Calculated properties

Crystal	Symmetry	Case	Functional	Remark	Result	observed
AlBN2	No. 160	-	GGA-PBEsol	-	wavenumber of the lowest-lying optical phonon at the Brillouin zone centre (negative if imaginary) 300.7 cm⁻¹	-
ordered W0.5Mo0.5O2	-	2D slab	GGA-PBEsol	-	computed band-gap energy 1.2 eV	-
ordered Mg0.25Zn0.75S	No. 6	uniaxial strain ε = -2.4% along [010]	RPBE	-	energy relative to the unstrained structure 2.901 meV/atom; σ_uniaxial (tensile > 0) -1.736 GPa	-
SnPbSTe	No. 31	-	rev-vdW-DF2	-	theoretical density 6.867 g/cm^3; average distance from each atom to its closest neighbor 2.830 Å; a 4.336 Å; unit-cell parameter b 11.95 Å; lattice constant c 4.532 Å; average distance from the Pb site to its 3 nearest neighbors 2.824 Å	-
Sn3N2P2	No. 6	-	MACE-MPA-0 (machine-learned potential)	without LO-TO splitting	highest-frequency Γ mode without LO–TO splitting 666 cm⁻¹	-
4H-Si	P63/mmc	-	PET-OMAD-S (machine-learned potential)	-	bulk modulus 87 GPa	Si (diamond, Fd-3m): bulk modulus 99 GPa
TaRuC2	No. 187	at 3 GPa	r2SCAN+rVV10	-	electronic density of states at the Fermi level N(EF) 0.610 states/eV per atom; mean carrier speed at the Fermi energy 2.569 10⁵ m/s	-
GaTe	-	sheet, +2% biaxial strain in its plane	rSCAN	-	computed band-gap energy 1.7 eV	-
Ni4ZnAl3	No. 123	-	TPSS	-	mean density of states in a window of roughly ±0.2 eV centred on EF 0.472 states/eV per atom	-
titanite-type MnSi2O5	-	in the ferromagnetic phase	r²SCAN	-	magnetization M 0.6 μ_B/atom	-
CuZn2O3	No. 146	at 5 GPa	SevenNet-0 (machine-learned potential)	-	volume per atom 12 Å3/atom	-
Pt4IrAl3	No. 156	-	MACE-MPA-0 (machine-learned potential)	-	wavenumber of the lowest-lying optical phonon at the Brillouin zone centre (negative if imaginary) 36.39 cm⁻¹	-